| Crystal | Symmetry | Method | Remark | Result | expt. |
|---|---|---|---|---|---|
| strontium calcium tin oxide SrCa3Sn4O12 | Pm, #6 | r²SCAN | - | bulk elastic modulus 165 GPa | - |
| barium tantalum arsenide Ba2TaAs3 | Cmcm, #63 | r2SCAN+rVV10 | metallic, and in good metals electrons carry most of the heat | bulk/shear modulus ratio 2.03; speed of longitudinal sound waves 3.61 km/s; transverse sound velocity 1.97 km/s; Debye-averaged speed of sound 2.20 km/s; Debye temperature θ_D 215 K; κ_ph,min 0.45 W m⁻¹ K⁻¹ | - |
| HfTaMo2 | P4/mmm | r²SCAN | - | volume 17.4 Å³/atom | - |
| RhAu2In2Bi2 intermetallic | C2/m, #12 | r²SCAN | - | interband ε_2 at 3 eV 13; interband ε_2 at 5 eV 4.7 | - |
| La8CoRhPt2 intermetallic | P2/m, #10 | r²SCAN | - | magnetic moment per atom 0.00 μ_B/atom | - |
| ClO2 | Pbca | r2SCAN+SOC | - | spin splitting ΔE_VB 0.00 meV; valence-band spin-splitting coefficient α 0.00 eV Å; CB spin splitting 0.00 meV; conduction band spin splitting parameter α_c 0.00 eV Å | - |
| ZnGa2Sn2 intermetallic | P4/mbm, #127 | r²SCAN | metallic, and in good metals electrons carry most of the heat | bulk/shear modulus ratio 4.07; speed of longitudinal sound waves 3.33 km/s; transverse sound velocity 1.43 km/s; Debye-averaged speed of sound 1.62 km/s; Debye temperature θ_D 170 K; κ_ph,min 0.43 W m⁻¹ K⁻¹ | - |
| lithium indium bromide Li4InBr5 | P3m1, #156 | r2SCAN+rVV10 | - | avg. Bader charge (Li) 0.90 e; avg. Bader charge (In) 0.68 e; avg. Bader charge (Br) -0.85 e | - |
| lead sulfide PbS | P63/mmc, #194 | r2SCAN+rVV10 | elastically unstable | crystal density 6.23 g/cm³ | PbS (galena, Fm-3m): density 7.597 g/cm³ (at STP) |
| lanthanum iridium platinum carbide La8IrPt2C | P2/m, #10 | r²SCAN | - | Pt 5d orbital occupancy per atom 8.8; E_F-referenced center of mass of the occupied Pt 5d partial DOS -3.93 eV; C 2p orbital occupancy per atom 3.1; E_F-referenced center of mass of the occupied C 2p partial DOS -1.86 eV | - |
| Li2Co(CO3)(SO4) | P21/m, #11 | r2SCAN+U | - | avg. Bader charge (Li) 0.92 e; avg. Bader charge (Co) 1.47 e; avg. Bader charge (C) 2.36 e; avg. Bader charge (S) 4.11 e; avg. Bader charge (O) -1.40 e | - |
| Y2InN | R-3m | r²SCAN | - | interband ε_2 averaged over 800–2500 nm 14 | - |
| Ru2I5Br | Amm2, #38 | r2SCAN+rVV10 | - | unsigned quadrupole coupling constant (QCC) of Br 323 MHz; position of the highest-frequency peak in the bromine NQR spectrum 162 MHz | - |
| K2SrNpBr8 | P2/m | HSE06 | - | computed VBM–CBM gap 2.41 eV | - |
| Mo2Co intermetallic | I4/mcm, #140 | r²SCAN | With all its spins parallel, the crystal lies 12 meV per spin above this order in r2SCAN, which is far less than in the model. So its spins don't follow the model, and none of these values can be relied on | site-averaged Co spin moment (incl. induced contributions) 0.78 μ_B | - |
| Na2YOsO6 | P21/c | r²SCAN | - | heat of formation -2.06 eV/atom | - |